First-principles data

r2SCAN+rVV10 shifted to the HSE06 gap predicts that SrIn2USe4 (P2/m, no. 10) has a refractive index at 589 nm nearly normal to the bc plane of 2.91, a principal index of refraction at λ = 589 nm with vibration direction 6° from c of 3.09 and an index of refraction for b-polarized light (589 nm) of 3.56.

DFT-r2SCAN gives Li2W2O7 (P-1, no. 2) a minimum tungsten–oxygen bond distance d_min of 1.73 angstrom and a minimum lithium–oxygen bond distance d_min of 1.91 angstrom.